{"compound": "amorphous HfO2 with 6.7 F/nm²", "system": "ligand transfer F* + NbCl5 → Cl* + NbFCl4, which hands Cl to a top Hf atom (originally bonded to 5 F and 1 O), A = 1.19 nm² per surface cell", "method": "transition-state theory on ωB97M-V//r²SCAN+rVV10", "remark": "r2SCAN+rVV10 missed its lab check on barriers; a higher saddle may lie on the way; a lower path may exist; one patch of a glass that a learned potential made; the barrier may be largely the molecule's release from another site; the products lie above the transition state; the surface is metastable, as it has a lower form", "log10 of the rate constant of crossing the barrier in s⁻¹ (from the adsorbed state, 150 °C)": 2.7, "log10 of the rate constant of crossing the barrier in s⁻¹ (from the adsorbed state, 250 °C)": 4.6, "log10 of the rate constant of crossing the barrier in s⁻¹ (from the adsorbed state, 350 °C)": 6.0}
{"compound": "reaction Ti(N(CH3)2)2(NH3)Cl* → Ti(N(CH3)2)2(HCl)(NH2)* on N/Ti-terminated TiN(100)", "method": "rev-vdW-DF2", "remark": "this method puts whole depositions too far uphill", "reaction energy (each species adsorbed separately) [eV]": 1.62}